Task: estimate the r²SCAN+rVV10 result for a surface F atom (bonded to 3 Y; 0.3 Å above the adsorbate-free surface's top heavy atom) beside reacted SiMe3Cl (split into C3H9Si (on O) and Cl (on Y)) on fluorinated bixbyite Y$_2$O$_3$(111) at a bridging F coverage of 3.1 nm⁻² (coverage 0.52 per nm²) (remark: other products may be lower).
Answer: shortest bond length F-Y 2.38 Å and longest bond length F-Y 2.43 Å